DFT results

| compound | symmetry | case | method | calculated band-gap energy [eV] |
|---|---|---|---|---|
| Cs₃RbAu₂AsP | Pm | using the Cs₃KAu₂AsP cell parameters | DFT-r2SCAN | 0.96 |
| Zn₂SnGe₂O₈ | C2/m | - | DFT-HSE06 | 3.72 |